{"formula": "hydrolysis of the In–N bond in the InN cluster model In(OH)F(H2O)-NHIn(OH)2(H2O) by H2O in aqueous solution", "case": "hydrolytic cleavage in neat water with 3 additional explicit waters", "xc": "B3LYP-D4/C-PCM", "remark": "this method missed its lab check; the metal has fewer neighbors than in many solids, so may react far more easily than its film; the metal may hold too few waters; ωB97M-V's barriers on metals are below measured ones; forms with a further bridge, which can be much lower, were left out", "free energy difference at 25 °C between the two points that fix the ωB97M-V barrier (upper minus lower) [kJ/mol]": 61.6}